Computed values

crystal & symmetry & system & method & remark & result \\
\hline
CrB-type HfAl & Cmcm, no. 63 & - & r²SCAN & not checked against measurements & ballistic conductance per area (across the (001) plane) 0.432 ×10¹⁵ S/m²; ballistic conductance per area (across the (100) plane) 0.831 ×10¹⁵ S/m²; ballistic conductance per area (across the (010) plane) 0.410 ×10¹⁵ S/m²; ballistic conductance per area (across the (110) plane) 0.813 ×10¹⁵ S/m²; ballistic conductance per area (across the (101) plane) 0.743 ×10¹⁵ S/m²; ballistic conductance per area (across the (011) plane) 0.428 ×10¹⁵ S/m² \\
alpha-LiBi & - & DFT-r2SCAN optimised crystal structure & r2SCAN + spin-orbit coupling & - & ballistic conductance per area (across the (001) plane) 0.339 ×10¹⁵ S/m²; ballistic conductance per area (across the (100) plane) 0.602 ×10¹⁵ S/m²; ballistic conductance per area (across the (110) plane) 0.689 ×10¹⁵ S/m²; ballistic conductance per area (across the (101) plane) 0.556 ×10¹⁵ S/m²; ballistic conductance per area (across the (111) plane) 0.657 ×10¹⁵ S/m² \\
YCuPb & P6$_3$mc, no. 186 & DFT-r2SCAN optimised crystal structure & PBEsol & - & ballistic conductance per area (across the (0001) plane) 0.0813 ×10¹⁵ S/m²; ballistic conductance per area (across the (10-10) plane) 0.131 ×10¹⁵ S/m²; ballistic conductance per area (across the (11-20) plane) 0.135 ×10¹⁵ S/m²; ballistic conductance per area (across the (10-11) plane) 0.124 ×10¹⁵ S/m² \\
antiperovskite Ti$_3$AlN & - & DFT-r2SCAN optimised crystal structure & r²SCAN & the lattice has imaginary phonons at 295 K in one or more functionals & ballistic conductance per area (across the (001) plane) 0.366 ×10¹⁵ S/m²; ballistic conductance per area (across the (110) plane) 0.356 ×10¹⁵ S/m²; ballistic conductance per area (across the (111) plane) 0.361 ×10¹⁵ S/m² \\